We ran rev-vdW-DF2 on a bilayer of HfSSe (S-Hf-Se from the bottom) on HfSe2 in AbC AbC stacking (sites lettered from the bottom, anions in capitals, strained to a common lattice) (remark: not checked against measurements) and found that its electrostatic potential difference (vacuum above minus vacuum below) is -3.0 mV, its frequency of the shearing vibration between rigid layers is 15.3 1/cm and its interlayer breathing mode of rigid layers is 29.4 1/cm.

When ZrSSe (Se-Zr-S from the top) on SnS2 in the AbC CbA stacking (stacking order: bottom → top, anions: uppercase, in-plane lattices: strained to match) is calculated with HSE06-D3(BJ) on r2SCAN+rVV10 geometries (remark: not checked against measurements), the electrostatic potential difference (vacuum above minus vacuum below) is -98.2 mV.